Calculated properties

HSE06+D3 gives Sb₂Se₃ in R3̄m, rhombohedral a formation energy per atom of -0.26 eV per atom. In experiments on Sb2Se3 (Pnma), the formation enthalpy is -128.7 kJ/mol (298.15 K, weighted average of two determinations, calorimetry).

r2SCANh predicts that Mg₄InGa₇Sn₄N₁₆ in I4̄, tetragonal has a formation energy per atom of -0.50 eV per atom.

r²SCAN gives Hf₈CN₄ in R3̄m, rhombohedral a formation energy per atom of -1.36 eV per atom.

r2SCAN+rVV10 gives PbAc₄Se₃ in I4/mmm, tetragonal a formation energy per atom of -1.85 eV per atom.

r²SCAN gives W2OsAl2 in I4/mmm a formation energy per atom of 0.02 eV per atom.

r²SCAN gives FeRhO₄ in Cmmm, orthorhombic a formation energy per atom of -1.13 eV per atom.

r2SCAN+rVV10 predicts that Y₃Zr₂N₄ in P3̄m1, trigonal has a formation energy per atom of -1.80 eV per atom.

HSEsol predicts that Cu12Nb3SbTe16 in I-43m has a formation energy per atom of -0.29 eV per atom.

r²SCAN predicts that YIn7N8 in Cm has a formation energy per atom of -0.29 eV per atom.

r²SCAN gives perovskite NdMnO₃ a formation energy per atom of -2.96 eV per atom.

r2SCANh gives MnV₂O₅ in Cmcm, orthorhombic a formation energy per atom of -2.59 eV per atom.

r2SCANh gives AgCuMg₂₈Al₂O₃₂ in Cmmm, orthorhombic a formation energy per atom of -2.84 eV per atom.